Compound & Symmetry & System & Theory & Remark & Result & experimental value \\
\hline
RbLiMnTe2 & I-4m2, No. 119 & - & HSE06 & - & calculated direct band gap 3.07 eV & - \\
BaZn2P2 & P63/mmc, No. 194 & - & HSE06 & - & calculated direct band gap 1.06 eV & - \\
Mg2ZnAs2 & P3m1, No. 156 & - & HSE06 & - & calculated direct band gap 1.32 eV; theoretical density 4.34 g/cm³; signed distance to the hull of all other phases (positive above) 6 meV per atom & - \\
germanium(IV) oxide & I-4, No. 82 & - & HSE06 & - & calculated direct band gap 5.95 eV & GeO2 (rutile, P42/mnm): band gap = 4.68 eV \\
LiCdI3 & R3m, No. 160 & spin polarisation off & r2SCAN+rVV10 & - & calculated direct band gap 2.50 eV & - \\
Rb2CuSb & Cmcm, No. 63 & - & HSEsol & - & calculated direct band gap 1.85 eV; theoretical density 4.20 g/cm³; signed distance to the hull of all other phases (positive above) -15 meV per atom & - \\
HoAgSe2 & R3m, No. 160 & - & HSE06 & 4f levels left out & calculated direct band gap 2.62 eV & - \\
SiNF & P213, No. 198 & - & HSE06 & - & calculated direct band gap 5.31 eV & - \\
BaBiSe2F & P4/nmm, No. 129 & - & HSE06 & - & calculated direct band gap 1.05 eV & - \\
PbMgSiTe4 & I-4, No. 82 & - & HSE06 & - & calculated direct band gap 1.38 eV & - \\
AgMgF3 & R-3c, No. 167 & - & HSE06 & - & calculated direct band gap 4.68 eV; theoretical density 5.15 g/cm³; signed distance to the hull of all other phases (positive above) -17 meV per atom & - \\
potassium trifluoroberyllate & Pnma, No. 62 & - & HSE06 & - & calculated direct band gap 9.34 eV & - \\
Fr3CrF5 & P4/mbm, No. 127 & - & r2SCAN+U & - & calculated direct band gap 1.77 eV & - \\
AgSbI4 & P2/m & - & HSE06 & - & calculated direct band gap 1.94 eV & - \\
Cs5CuO2Se & P4/mmm, No. 123 & - & HSE06 & - & calculated direct band gap 2.10 eV & - \\
Na2CeI6 & R-3, No. 148 & - & HSE06 & - & calculated direct band gap 2.05 eV & - \\
rubidium auride & Fm-3m, No. 225 & - & HSEsol & - & calculated direct band gap 2.59 eV; theoretical density 5.58 g/cm³; signed distance to the hull of all other phases (positive above) 126 meV per atom & RbAu (CsCl type, Pm-3m): density = 6.78 g/cm³ \\
KBe2F5 & P31m & - & HSE06 & - & calculated direct band gap 9.32 eV & - \\
Ca2BeN2 & Ibam, No. 72 & - & HSEsol & - & calculated direct band gap 2.68 eV; theoretical density 3.27 g/cm³; signed distance to the hull of all other phases (positive above) 97 meV per atom & - \\
AuIrF8 & C2, No. 5 & - & GGA-PBE & - & calculated direct band gap 0.25 eV & - \\
CsAgF6 & R-3, No. 148 & - & HSE06 & - & calculated direct band gap 3.78 eV & - \\
TlCoMn3O8 & R-3m, No. 166 & - & HSE06 & - & calculated direct band gap 2.87 eV & - \\
SrCd2I6 & P-31m, No. 162 & - & HSE06 & - & calculated direct band gap 3.57 eV & - \\
Li2Mn5O11 & C2/m, No. 12 & - & r2SCAN+U & - & calculated direct band gap 2.33 eV & - \\
NaMnTiI7 & R3, No. 146 & - & GGA-PBE & - & calculated direct band gap 0.70 eV & - \\
CsNbMo2Te3 & P21/m, No. 11 & - & HSE06 & - & calculated direct band gap 0.44 eV & - \\
NaMoF4 & P-1, No. 2 & - & r²SCAN & - & calculated direct band gap 2.58 eV & - \\
Rb3YF6 & P21/c, No. 14 & - & HSE06 & - & calculated direct band gap 8.51 eV & - \\
Rb2CuP3S9 & P1, No. 1 & - & HSEsol & - & calculated direct band gap 3.43 eV; theoretical density 2.47 g/cm³; signed distance to the hull of all other phases (positive above) 32 meV per atom & - \\
manganese disulphide & P21/c, No. 14 & - & r²SCAN & - & calculated direct band gap 0.91 eV & - \\
BaZn2F6 & P63/mcm, No. 193 & - & HSE06 & - & calculated direct band gap 7.24 eV & - \\
CsMnBi & P4/nmm, No. 129 & - & r²SCAN & - & calculated direct band gap 0.94 eV & - \\